1. MgPtZn (Amm2): PBEsol speed of sound (longitudinal, polycrystalline) 4.353 km s⁻¹, transverse sound velocity v$_{t}$ of the polycrystalline aggregate 2.253 km s⁻¹, elastic-constant Debye temperature T$_{D}$ 304.5 K
2. In$_{2}$Al$_{3}$As$_{3}$P$_{2}$ (Imm2, No. 44): PBEsol speed of sound (longitudinal, polycrystalline) 5.322 km s⁻¹, transverse sound velocity v$_{t}$ of the polycrystalline aggregate 2.932 km s⁻¹, elastic-constant Debye temperature T$_{D}$ 338.2 K
3. Sr$_{2}$ScNbO$_{6}$ (Fm$\bar{3}$m, No. 225): MACE-MPA-0+D3(BJ) (machine-learned potential) speed of sound (longitudinal, polycrystalline) 7.348 km s⁻¹, transverse sound velocity v$_{t}$ of the polycrystalline aggregate 4.229 km s⁻¹, elastic-constant Debye temperature T$_{D}$ 587.2 K
4. ordered In$_{0.6}$Al$_{0.4}$As (Imm2, No. 44): PBEsol speed of sound (longitudinal, polycrystalline) 4.568 km s⁻¹, transverse sound velocity v$_{t}$ of the polycrystalline aggregate 2.510 km s⁻¹, elastic-constant Debye temperature T$_{D}$ 281.7 K
5. Sr3Ca3Co2CuAl3 (Cm): PBEsol speed of sound (longitudinal, polycrystalline) 3.594 km s⁻¹, transverse sound velocity v$_{t}$ of the polycrystalline aggregate 1.772 km s⁻¹, elastic-constant Debye temperature T$_{D}$ 192.7 K
6. ordered ZnTe$_{0.25}$Se$_{0.75}$ (Cm, No. 8): HSE06 speed of sound (longitudinal, polycrystalline) 3.308 km s⁻¹, transverse sound velocity v$_{t}$ of the polycrystalline aggregate 1.571 km s⁻¹, elastic-constant Debye temperature T$_{D}$ 171.2 K
7. Mg$_{3}$Pd$_{6}$Ag$_{2}$Au (C2/m, No. 12): PBEsol speed of sound (longitudinal, polycrystalline) 4.505 km s⁻¹, transverse sound velocity v$_{t}$ of the polycrystalline aggregate 2.221 km s⁻¹, elastic-constant Debye temperature T$_{D}$ 297.8 K
8. Y$_{6}$CN$_{2}$O$_{3}$ (C2/m, No. 12): PBEsol speed of sound (longitudinal, polycrystalline) 7.114 km s⁻¹, transverse sound velocity v$_{t}$ of the polycrystalline aggregate 4.274 km s⁻¹, elastic-constant Debye temperature T$_{D}$ 581.6 K
9. Mg2MnHf3Ir6 (Immm): PBEsol speed of sound (longitudinal, polycrystalline) 4.540 km s⁻¹, transverse sound velocity v$_{t}$ of the polycrystalline aggregate 2.335 km s⁻¹, elastic-constant Debye temperature T$_{D}$ 311.0 K
10. Cd4As3P5 (P2): LDA speed of sound (longitudinal, polycrystalline) 4.209 km s⁻¹, transverse sound velocity v$_{t}$ of the polycrystalline aggregate 2.292 km s⁻¹, elastic-constant Debye temperature T$_{D}$ 272.1 K
11. cubic Ca$_{2}$Sn: PET-OMAD-S (machine-learned potential) speed of sound (longitudinal, polycrystalline) 4.413 km s⁻¹, transverse sound velocity v$_{t}$ of the polycrystalline aggregate 2.161 km s⁻¹, elastic-constant Debye temperature T$_{D}$ 221.7 K
12. K2AlTlTe4 (I-42m): LDA speed of sound (longitudinal, polycrystalline) 2.792 km s⁻¹, transverse sound velocity v$_{t}$ of the polycrystalline aggregate 1.592 km s⁻¹, elastic-constant Debye temperature T$_{D}$ 167.2 K
13. Ba$_{2}$LuAsO$_{6}$ (Fm$\bar{3}$m, No. 225): PET-OMat-S (machine-learned potential) speed of sound (longitudinal, polycrystalline) 5.919 km s⁻¹, transverse sound velocity v$_{t}$ of the polycrystalline aggregate 3.482 km s⁻¹, elastic-constant Debye temperature T$_{D}$ 478.8 K
14. TaNb$_{2}$Mo$_{2}$Rh (I4mm, No. 107): PBEsol speed of sound (longitudinal, polycrystalline) 5.457 km s⁻¹, transverse sound velocity v$_{t}$ of the polycrystalline aggregate 2.575 km s⁻¹, elastic-constant Debye temperature T$_{D}$ 341.6 K
15. Sn$_{3}$C$_{5}$ (P$\bar{4}$3m, No. 215): r2SCAN speed of sound (longitudinal, polycrystalline) 6.736 km s⁻¹, transverse sound velocity v$_{t}$ of the polycrystalline aggregate 3.895 km s⁻¹, elastic-constant Debye temperature T$_{D}$ 547.7 K
16. cubic K$_{2}$SiH$_{6}$ (Fm$\bar{3}$m, No. 225): PET-OMAD-S (machine-learned potential) speed of sound (longitudinal, polycrystalline) 4.544 km s⁻¹, transverse sound velocity v$_{t}$ of the polycrystalline aggregate 2.621 km s⁻¹, elastic-constant Debye temperature T$_{D}$ 372.9 K
17. BaAlGaTe$_{4}$ (P$\bar{4}$2m, No. 111): PBEsol speed of sound (longitudinal, polycrystalline) 2.892 km s⁻¹, transverse sound velocity v$_{t}$ of the polycrystalline aggregate 1.647 km s⁻¹, elastic-constant Debye temperature T$_{D}$ 168.7 K
18. TaIr2In (I4/mmm): PBEsol speed of sound (longitudinal, polycrystalline) 4.722 km s⁻¹, transverse sound velocity v$_{t}$ of the polycrystalline aggregate 2.396 km s⁻¹, elastic-constant Debye temperature T$_{D}$ 317.4 K
19. Sr$_{2}$ZnSi$_{3}$ (Cm, No. 8): PBEsol speed of sound (longitudinal, polycrystalline) 4.921 km s⁻¹, transverse sound velocity v$_{t}$ of the polycrystalline aggregate 2.966 km s⁻¹, elastic-constant Debye temperature T$_{D}$ 350.2 K
20. InAl$_{4}$Sb$_{2}$P$_{3}$ (Cm, No. 8): PBEsol speed of sound (longitudinal, polycrystalline) 5.490 km s⁻¹, transverse sound velocity v$_{t}$ of the polycrystalline aggregate 3.049 km s⁻¹, elastic-constant Debye temperature T$_{D}$ 348.2 K
21. Sc4Te7Se (Cm): PBEsol speed of sound (longitudinal, polycrystalline) 4.082 km s⁻¹, transverse sound velocity v$_{t}$ of the polycrystalline aggregate 2.328 km s⁻¹, elastic-constant Debye temperature T$_{D}$ 262.9 K
22. In5GaTe4 (C2/m): PBEsol speed of sound (longitudinal, polycrystalline) 3.121 km s⁻¹, transverse sound velocity v$_{t}$ of the polycrystalline aggregate 1.750 km s⁻¹, elastic-constant Debye temperature T$_{D}$ 189.3 K
23. HfRuIrAl (F$\bar{4}$3m, No. 216): vdW-DF2 speed of sound (longitudinal, polycrystalline) 4.965 km s⁻¹, transverse sound velocity v$_{t}$ of the polycrystalline aggregate 2.734 km s⁻¹, elastic-constant Debye temperature T$_{D}$ 356.6 K
24. Ti$_{2}$NiPd$_{2}$ (Cm, No. 8): PBEsol speed of sound (longitudinal, polycrystalline) 5.217 km s⁻¹, transverse sound velocity v$_{t}$ of the polycrystalline aggregate 2.202 km s⁻¹, elastic-constant Debye temperature T$_{D}$ 306.8 K